orthorhombic NiBeSi (space group Pnma, orthorhombic) | r²SCAN | computed E_gap: 0.00 eV